First-principles data

According to GGA-PBEsol, ZrTiTa2Nb4Ge4 (I4mm, No. 107) has a DOS within ~0.4 eV of E_F of 0.482 states/eV per atom, a Γ-point frequency of the computational cell's topmost phonon branch of 316.7 1/cm and a mixing enthalpy with respect to P4mm TiTaNb2Ge2 and P4mm ZrTaNb2Ge2 of 5.320 meV per atom.